Simulation summary

With r2SCAN, we obtain for Dy2Pt2O7 (P21) (remark: 4f moments left out) a net magnetic moment μ of 0.0 μ_B/atom.
With r²SCAN+U, we obtain for the neutral O vacancy (VO) in triclinic FeKSi3O8 (P-1) (O-rich) an energy of formation of 5.3 eV.
Calculations on rhombohedral Al4AuCu3O8 (R-3m) with HSE06 yield a calculated band gap of 3.1 eV.
With r²SCAN+rVV10, we obtain for monoclinic Ba2PO4I (P2_1/c) a volume per atom of 22 Å3/atom.